Crystal & System & Method & Remark & Result \\
\hline
(010)-oriented monoclinic HfO2 between two (001)-oriented TiN electrodes with O added at an areal density of 7.5 nm⁻² & O atom (bonded to 1 Ti at 1.78 Å and 1 Hf at 1.96 Å with an angle of 127°; 1.6 Å into the monoclinic HfO2(010) from the electrode's outer plane) in a stack & r²SCAN ΔSCF & atoms' shifts narrowly missed their lab check; one small model of the interface; the oxide's binding energies are probably too high & core-level O 1s binding energy (from the Fermi level, calibrated to one measured line) 529.42 eV \\
(2×2)-O_hcp/Ru(0001) at θ_O = 0.25 & surface O atom (bonded to 3 Ru, and to Mo of the adsorbate; 0.1 Å above the adsorbate-free surface's top heavy atom) beside reacted MoOCl4 (split into Cl3MoO (on O and Ru) and Cl (on Ru)), coverage 0.99 × 10¹⁴ cm⁻² & r²SCAN ΔSCF on r²SCAN+rVV10 geometries & its lab check passed, but had no case like this; other products may be lower & core-level O 1s binding energy (from the Fermi level, calibrated to one measured line) 530.31 eV \\
Si(100)-(2×1):F with F–Si–Si–F dimers & O atom (in OH; bonded to H, and to Si of the surface; donating an H bond to O) of reacted H2O2 (split into 2 × OH (on Si)), coverage 0.85 × 10¹⁴ cm⁻² & HSE06 ΔSCF on r²SCAN+rVV10 geometries & other products may be lower & core-level O 1s binding energy (from the vacuum level of the adsorbate-free surface, calibrated to one measured line) 537.84 eV \\
hydroxylated m-HfO2(-111) with terminal and bridging OH coverages of 2.3 and 2.3 nm⁻² & surface O atom (bonded to H and Hf, and to Si of the adsorbate; donating an H bond to O; 0.4 Å above the adsorbate-free surface's top heavy atom) beside reacted SiMe3(OMe) (split into C3H9Si (on O) and CH3O (on Hf)), coverage 0.76 × 10¹⁴ cm⁻² & r²SCAN ΔSCF on r²SCAN+rVV10 geometries & its lab check passed, but had no case like this; other products may be lower & core-level O 1s binding energy (from the vacuum level of the adsorbate-free surface, calibrated to one measured line) 537.49 eV; core-level O 1s binding-energy shift (relative to the substrate's own line) 2.28 eV; initial-state part of the O 1s shift (relative to the substrate's own line) 0.96 eV; final-state (screening) part of the O 1s shift (relative to the substrate's own line) 1.32 eV \\
α-cristobalite SiO2 (101) with silanol number αOH = 4.9 nm⁻² (single silanols) & surface O atom (bonded to Si, and to Hf of the adsorbate; 0.3 Å below the adsorbate-free surface's top heavy atom) beside the adsorbed product of the step O-HfCl3* + HCOOH → O-HfCl2(O2CH)* + HCl (earlier: HfCl4 binds at O-H and loses Cl as HCl), coverage 0.61 × 10¹⁴ cm⁻² & PBEsol ΔSCF on r²SCAN+rVV10 geometries & its lab check passed, but had no case like this; the product may have lower forms & core-level O 1s binding energy (from the vacuum level of the adsorbate-free surface, calibrated to one measured line) 537.20 eV; core-level O 1s binding-energy shift (relative to the substrate's own line) -0.74 eV \\
Mo(110) surface with a 1/2 ML (2×1) oxygen overlayer in threefold sites & surface O atom (bonded to 3 Mo, and to Al of the adsorbate; 0.2 Å above the adsorbate-free surface's top heavy atom) beside intact adsorbed AlMe2Cl, coverage 0.89 × 10¹⁴ cm⁻² & r²SCAN ΔSCF on r²SCAN+rVV10 geometries & its lab check passed, but had no case like this; at best metastable, as a reacted form is lower & core-level O 1s binding energy (from the Fermi level, calibrated to one measured line) 530.97 eV \\
clean a-InGaZnO4 slab & surface O atom (bonded to Zn and Ga, and to Si of the adsorbate; 0.5 Å below the adsorbate-free surface's top heavy atom) beside intact adsorbed SiH(NMe2)3, coverage 0.86 × 10¹⁴ cm⁻² & r²SCAN ΔSCF on r²SCAN+rVV10 geometries & its lab check passed, but had no case like this; one small patch, and a learned potential made the glass; at best metastable, as a reacted form is lower; a bond of the surface opens & core-level O 1s binding energy (from the vacuum level of the adsorbate-free surface, calibrated to one measured line) 535.88 eV; core-level O 1s binding-energy shift (relative to the substrate's own line) -0.16 eV; initial-state part of the O 1s shift (relative to the substrate's own line) -0.57 eV; final-state (screening) part of the O 1s shift (relative to the substrate's own line) 0.41 eV \\
am-Al2O3 with a surface OH concentration of 7.2 per nm² & surface O atom (bonded to H and Al, and to Si of the adsorbate; level with the adsorbate-free surface's top heavy atom) beside intact adsorbed Si(nPr)Cl3, coverage 0.90 × 10¹⁴ cm⁻² & HSE06 ΔSCF on r²SCAN+rVV10 geometries & its lab check passed, but had no case like this; one small patch, and a learned potential made the glass; the surface is metastable, as it has a lower form; at best metastable, as a reacted form is lower; a bond of the surface opens & core-level O 1s binding energy (from the vacuum level of the adsorbate-free surface, calibrated to one measured line) 538.81 eV; core-level O 1s binding-energy shift (relative to the substrate's own line) 2.82 eV \\
hydroxyl-covered wurtzite-type ZnO(0001) bearing 5.6 bridge-bonded OH groups per square nanometer & surface O atom (bonded to Zn, and to Si of the adsorbate; 0.1 Å above the adsorbate-free surface's top heavy atom) beside the adsorbed product of the step O-H* + SiMe3(NMe2) → O-SiMe3* + HNMe2, coverage 0.92 × 10¹⁴ cm⁻² & HSE06 ΔSCF on r²SCAN+rVV10 geometries & its lab check passed, but had no case like this; the slab has an unscreened polarization field; the slab's own field lowers the top's lines by roughly 0.2 eV against the substrate's; the product may have lower forms & core-level O 1s binding energy (from the vacuum level of the adsorbate-free surface, calibrated to one measured line) 533.64 eV; core-level O 1s binding-energy shift (relative to the substrate's own line) 0.53 eV \\
(-111)-oriented monoclinic ZrO2 after surface hydroxylation (4.5 × 10¹⁴ OH/cm² in bridging sites) & O atom (in C3H5O2; bonded to C; accepting 2 H bonds from O) of reacted EtCOOH (split into C3H5O2 (on Zr) and H (on O)), coverage 0.75 × 10¹⁴ cm⁻² & PBEsol ΔSCF on r²SCAN+rVV10 geometries & its lab check passed, but had no case like this; other products may be lower & core-level O 1s binding energy (from the vacuum level of the adsorbate-free surface, calibrated to one measured line) 536.39 eV; core-level O 1s binding-energy shift (relative to the substrate's own line) 1.56 eV \\
TiN(111) covered by 2/3 ML O + 1/3 ML OH, both on the N sites that continue the bulk lattice & surface O atom (bonded to 3 Ti; accepting an H bond from F; 0.1 Å below the adsorbate-free surface's top heavy atom) beside reacted ClF3 (split into Cl (on Ti), 2 × F (on Ti) and HF (with H from the slab, with no bond to the surface)), coverage 1.08 × 10¹⁴ cm⁻² & PBEsol ΔSCF on r²SCAN+rVV10 geometries & its lab check passed, but had no case like this; an idealized termination; other products may be lower & core-level O 1s binding energy (from the Fermi level, calibrated to one measured line) 530.27 eV \\
H/Si0.5Ge0.5(100)-(2×1) with two H per dimer, one on each atom & O atom (in C3H7O; bonded to C, and to Si of the surface) of reacted acetone (turned into C3H7O (with H from the slab, on Si)), coverage 0.82 × 10¹⁴ cm⁻² & r²SCAN ΔSCF on r²SCAN+rVV10 geometries & one random arrangement of the alloy; other products may be lower & core-level O 1s binding energy (from the vacuum level of the adsorbate-free surface, calibrated to one measured line) 536.10 eV \\
hydroxylated anatase TiO2(001) at a terminal OH coverage of 4.7 nm⁻² & surface O atom (bonded to Ti, and to In of the adsorbate; accepting an H bond from O; 0.1 Å below the adsorbate-free surface's top heavy atom) beside the adsorbed product of the step O-H* + InMe3 → O-InMe2* + CH4, coverage 0.78 × 10¹⁴ cm⁻² & PBEsol ΔSCF on r²SCAN+rVV10 geometries & its lab check passed, but had no case like this; the real surface's full reconstruction is left out; the product may have lower forms & core-level O 1s binding energy (from the vacuum level of the adsorbate-free surface, calibrated to one measured line) 535.49 eV; core-level O 1s binding-energy shift (relative to the substrate's own line) -0.19 eV \\
Ta2O5 (amorphous) contacted on both sides by TiN(001) & O atom (bonded to 2 Ta at 1.93 to 2.17 Å and 1 Ti at 2.21 Å; 2.2 Å into the amorphous Ta2O5 from the electrode's outer plane) in a stack & PBEsol ΔSCF on r²SCAN geometries & atoms' shifts narrowly missed their lab check; one small model of the interface; the oxide's binding energies are probably too high & core-level O 1s binding energy (from the Fermi level, calibrated to one measured line) 531.08 eV \\
Ir(111), with a quarter layer of O in fcc hollows (2×2) & O atom (in C3H5O; bonded to C, and to Ir of the surface) of reacted EtCOOH (split into C3H5O (on Ir and O) and OH (on Ir)), coverage 0.98 per nm² & RPBE ΔSCF on r²SCAN+rVV10 geometries & its lab check passed, but had no case like this; other products may be lower & core-level O 1s binding energy (from the Fermi level, calibrated to one measured line) 531.13 eV \\
clean RuAl(110) surface & O atom (bonded to C; one of 2 alike) of intact adsorbed W(CO)6, coverage 1.00 × 10¹⁴ cm⁻² & PBEsol ΔSCF on r²SCAN+rVV10 geometries & its lab check passed, but had no case like this; at best metastable, as a reacted form is lower; a charge-transfer final state, so the main line may lie higher & core-level O 1s binding energy (from the Fermi level, calibrated to one measured line) 532.45 eV \\